InP; r²SCAN; hydrogenic donor ionization energy E<sub>D</sub>: 6.5 meV; effective donor Bohr radius a<sub>D</sub>: 86.8 Å; static relative permittivity ε<sub>r</sub> screening a point charge: 12.7
Zn<sub>5</sub>TeSe<sub>4</sub> (space group I-4m2, No. 119); r²SCAN; hydrogenic donor ionization energy E<sub>D</sub>: 18.4 meV; effective donor Bohr radius a<sub>D</sub>: 39.9 Å; static relative permittivity ε<sub>r</sub> screening a point charge: 9.8
LiAsN<sub>2</sub> (space group Pna2<sub>1</sub>, No. 33); r²SCAN; hydrogenic donor ionization energy E<sub>D</sub>: 93.5 meV; effective donor Bohr radius a<sub>D</sub>: 8.8 Å; static relative permittivity ε<sub>r</sub> screening a point charge: 8.7
GaSiTe (space group R-3m); r2SCAN+rVV10; hydrogenic donor ionization energy E<sub>D</sub>: 33.0 meV; effective donor Bohr radius a<sub>D</sub>: 20.5 Å; static relative permittivity ε<sub>r</sub> screening a point charge: 10.5
perovskite BiSrO<sub>3</sub>; r²SCAN; hydrogenic donor ionization energy E<sub>D</sub>: 7.3 meV; effective donor Bohr radius a<sub>D</sub>: 32.1 Å; static relative permittivity ε<sub>r</sub> screening a point charge: 30.5
CdTlLiSe<sub>3</sub> (space group Cm, No. 8); r2SCAN+rVV10; hydrogenic donor ionization energy E<sub>D</sub>: 14.8 meV; effective donor Bohr radius a<sub>D</sub>: 41.5 Å; static relative permittivity ε<sub>r</sub> screening a point charge: 11.7
Rb3As2Cl9 (space group Pnma); r2SCAN+rVV10; hydrogenic donor ionization energy E<sub>D</sub>: 54.13 meV; effective donor Bohr radius a<sub>D</sub>: 8.9 Å; static relative permittivity ε<sub>r</sub> screening a point charge: 16.2
defect chalcopyrite CdIn2Se4 (space group I-4); r2SCAN+rVV10; hydrogenic donor ionization energy E<sub>D</sub>: 20.5 meV; effective donor Bohr radius a<sub>D</sub>: 34.9 Å; static relative permittivity ε<sub>r</sub> screening a point charge: 10.1
chalcopyrite CdGeP<sub>2</sub> (space group I-42d, No. 122); r²SCAN; hydrogenic donor ionization energy E<sub>D</sub>: 8.3 meV; effective donor Bohr radius a<sub>D</sub>: 65.6 Å; static relative permittivity ε<sub>r</sub> screening a point charge: 13.2